Calculated properties

gaseous Ir(HCOO)Cl2 | PW6B95-D3(BJ)//ωB97X-D3(BJ) (remark: the singlet is spin-contaminated, so the true gap may be twice this; strong spin-orbit coupling is left out) | ΔEST (singlet minus triplet) 26.4 kJ mol⁻¹
gaseous Ni(SiCl3)Cp | PW6B95-D3(BJ)//ωB97X-D3(BJ) (remark: a ground state's spin is unsure) | ΔEST (singlet minus triplet) -1.2 kJ mol⁻¹
gaseous Ru(OH)F5 | ωB97M-V//ωB97X-D3(BJ) (remark: the singlet is spin-contaminated, so the true gap may be twice this; spin-contaminated) | ΔEST (singlet minus triplet) 37.0 kJ mol⁻¹